[DFT-r2SCAN] LiAcIr2Ga2 [P-3m1]: width of the hyperbolic frequency range = 0.00 eV, average interband ε₂ between 800 and 2500 nm = 34
[DFT-r2SCAN] Ni2Zr3Y2 [C2/m]: width of the hyperbolic frequency range = 0.00 eV, average interband ε₂ between 800 and 2500 nm = 41
[DFT-r2SCAN] ZrSc2N2 [R-3m]: width of the hyperbolic frequency range = 0.00 eV, average interband ε₂ between 800 and 2500 nm = 41
[DFT-r2SCAN] ZnMoNb6 [I4/mmm]: width of the hyperbolic frequency range = 0.00 eV, average interband ε₂ between 800 and 2500 nm = 60
[DFT-r2SCAN] NiAgAs2 [P-3m1]: width of the hyperbolic frequency range = 0.00 eV, average interband ε₂ between 800 and 2500 nm = 27
[DFT-r2SCAN] Ni5LaB2 [Immm]: width of the hyperbolic frequency range = 0.00 eV, average interband ε₂ between 800 and 2500 nm = 40
[DFT-r2SCAN] Ir3CaSi2 [P6/mmm]: width of the hyperbolic frequency range = 0.00 eV, average interband ε₂ between 800 and 2500 nm = 21
[DFT-r2SCAN] Al2PdSc3 [P4/mmm]: width of the hyperbolic frequency range = 0.00 eV, average interband ε₂ between 800 and 2500 nm = 31
[DFT-r2SCAN] Ba2CuAu6Si [R-3m]: width of the hyperbolic frequency range = 0.00 eV, average interband ε₂ between 800 and 2500 nm = 26
[DFT-r2SCAN] PdWTi2 [P4/mmm]: width of the hyperbolic frequency range = 0.00 eV, average interband ε₂ between 800 and 2500 nm = 41
[r2SCAN+rVV10] NiNSe [P21/c]: width of the hyperbolic frequency range = 0.00 eV, average interband ε₂ between 800 and 2500 nm = 20
[DFT-r2SCAN] GaRh2Mg8 [C2/m]: width of the hyperbolic frequency range = 0.00 eV, average interband ε₂ between 800 and 2500 nm = 45
[DFT-r2SCAN] AuPdSe4 [C2/m]: width of the hyperbolic frequency range = 0.00 eV, average interband ε₂ between 800 and 2500 nm = 56
[DFT-r2SCAN] ZnCo2 [I4/mmm]: width of the hyperbolic frequency range = 0.00 eV, average interband ε₂ between 800 and 2500 nm = 26
[DFT-r2SCAN] BaAgGa [C2/m]: width of the hyperbolic frequency range = 0.00 eV, average interband ε₂ between 800 and 2500 nm = 31
[DFT-r2SCAN] Sn4Ag3RhSr2 [P-4m2]: width of the hyperbolic frequency range = 0.00 eV, average interband ε₂ between 800 and 2500 nm = 34
[DFT-r2SCAN] Zn2La [P-62m]: width of the hyperbolic frequency range = 0.00 eV, average interband ε₂ between 800 and 2500 nm = 48
[DFT-r2SCAN] Sc4Se3S2 [C2/m]: width of the hyperbolic frequency range = 0.00 eV, average interband ε₂ between 800 and 2500 nm = 6.6
[r2SCAN+rVV10] ZnRhBa2N [P4/mmm]: width of the hyperbolic frequency range = 0.00 eV, average interband ε₂ between 800 and 2500 nm = 22
[DFT-r2SCAN] AlNi6Nb [P4/mmm]: width of the hyperbolic frequency range = 0.00 eV, average interband ε₂ between 800 and 2500 nm = 48
[DFT-r2SCAN] Ni3BAs [C2/m]: width of the hyperbolic frequency range = 0.00 eV, average interband ε₂ between 800 and 2500 nm = 43
[DFT-r2SCAN] Rh2Mg3La4 [P2/m]: width of the hyperbolic frequency range = 0.00 eV, average interband ε₂ between 800 and 2500 nm = 39
[DFT-r2SCAN] BiPd4As2 [P42/mnm]: width of the hyperbolic frequency range = 0.00 eV, average interband ε₂ between 800 and 2500 nm = 51
[DFT-r2SCAN] SrCuGa4 [Cmcm]: width of the hyperbolic frequency range = 0.00 eV, average interband ε₂ between 800 and 2500 nm = 63